r2SCAN+D3(BJ)-ATM predicts that the Sb_Se defect in tetragonal AlZn2AgSe4 in I-42m, no. 121 (on 1 of 16 sublattice sites) (remark: doubtful) has a total spin moment per cell of 0.334 μ_B and a highest spin magnetic moment among all atomic sites of 0.084 μ_B. AM05 gives the (110) monoclinic Ge4C surface in C2/m, no. 12 (14.4 Å thick film) an ionization potential of 4.3 eV. HISS gives the (10-10) surface of CaCuBi in P-62m (12.4 Å film) (remark: doubtful) an electron affinity of 2.6 eV. GW (G₀W₀@r2SCAN) gives triclinic CdLiAgSiSe3S in P1, no. 1 a calculated bandgap of 2.4 eV.